DFT results

* GeBi2SeTe3, sheet: HSE (remark: doubtful) IP 5.41 eV
* Cu2WS4 (copper tungsten sulfide), sheet, +2% uniaxial strain in its plane, at right angles to a shortest lattice vector: PW91+U IP 5.97 eV
* Ge2S3Se, sheet, on the lattice of Sn2S3Se: GGA-PBEsol (remark: doubtful) IP 6.64 eV
* YLaGeI2, sheet: HSE03 (remark: doubtful) IP 4.72 eV
* Pb2SSe, sheet: r²SCAN (remark: doubtful) IP 4.38 eV
* W3MoS2Se6, sheet: LAK (remark: doubtful) IP 5.33 eV
* Al4TeSe2S, sheet: PBE+D3(BJ) (remark: doubtful) IP 5.72 eV
* Pt2HfSSe5, sheet, +2% uniaxial strain along a shortest lattice vector: GGA-PBE (remark: doubtful) IP 5.58 eV
* In2TeSe, sheet, +0.75% biaxial strain in its plane: r²SCAN (remark: doubtful) IP 5.73 eV
* CdTeMoO6, sheet, -3% uniaxial strain in its plane, at right angles to a shortest lattice vector: PBE0@PBE IP 9.27 eV
* CuAuO4F2, sheet: HSE IP 8.06 eV
* MoW2S3Se3, sheet, +3.6% uniaxial strain in its plane, at right angles to a shortest lattice vector: r²SCAN (remark: doubtful) IP 5.52 eV
* BiSbS3, sheet: GGA-PBEsol IP 6.07 eV
* As2Se3 (arsenic triselenide), sheet: GGA-PBEsol IP 5.38 eV
* TiBr3 (titanium tribromide), sheet, on the lattice of TiCl3: r²SCAN IP 5.29 eV
* BiSbSe3, sheet, -1% uniaxial strain along a shortest lattice vector: r2SCAN+D3(BJ) (remark: doubtful) IP 5.87 eV